First-principles data

Hf1 N3 Ta1 Ti1 (space group #164), P-3m1 order with 33% unlike pairs by r²SCAN -> mean atomic volume 10.6 Å^3/atom
Fe1 O6 Sn1 Sr2 (space group #123) by r²SCAN (remark: doubtful: it includes the strain energy of another functional's geometry) -> formation enthalpy -2.37 eV atom⁻¹
Ag3 Cu9 Sn4 (space group #6), +1.5% uniaxial strain along [001] by GGA-PBE -> longest Sn bond length in the first coordination shell 3.113 angstrom, mean ε_trans -0.495 %
C2 Cd1 Sn1 Ti4 (space group #187) by rSCAN -> calculated band gap 0.00 eV
Ba1 O6 Sn1 Zr2 (space group #25), -1.2% biaxial strain in the (010) plane by GGA-PBE -> E(ε) − E(0) 3.234 meV per atom, ⟨σ_∥⟩ (tension positive) -2.814 GPa
Al1 Mn1 Ni1 (space group #194), -1% uniaxial strain along [1-100] by LDA -> N(E) within ~0.2 eV of E_F 0.699 states/eV per atom, spin polarization near E_F -38.89 %, largest on-site spin moment 2.925 Bohr magnetons
Pb1 S1 (space group #194) by r²SCAN -> speed of sound (shear waves, polycrystal) 1.955 km s⁻¹, elastic Debye temperature θ_D 217.1 K; vs experiment: Pb1 S1 (Fm-3m): transverse speed of sound 1900 m/s (300 K, ultrasonic pulse-echo); Pb1 S1 (cubic, Fm-3m): Debye temperature 227 K (single crystal)
Co2 Cu1 (space group #123) by GGA-PBEsol -> magnetic moment per atom 1.17 μB/atom
Bi2 Co3 S2 (space group #12) by WC -> formation enthalpy -0.26 eV atom⁻¹
Ga2AlAs3 (space group Imm2), -1.5% biaxial strain in the (001) plane by GGA-PBE -> E(ε) − E(0) 3.447 meV per atom, ⟨σ_∥⟩ (tension positive) -1.677 GPa
F6 Pb2 Zn1 (space group #139) by rVV10 -> calculated band gap 3.43 eV
Cr2 Gd1 Ge2 (space group #139) by GGA-PBEsol -> N(E) within ~0.2 eV of E_F 0.957 states/eV per atom, largest on-site spin moment 6.793 Bohr magnetons